Computed values

| Compound | Space group | Theory | Remark | ΔE<sub>mix</sub> vs. Pmm2 Y<sub>2</sub>Au<sub>3</sub>Ge and Pmm2 Y<sub>2</sub>Au<sub>3</sub>Si [meV atom⁻¹] |
|---|---|---|---|---|
| Y<sub>4</sub>Au<sub>6</sub>SiGe | Fmm2, orthorhombic | SOGGA | doubtful: it includes the strain energy of another functional's geometry | -0.361 |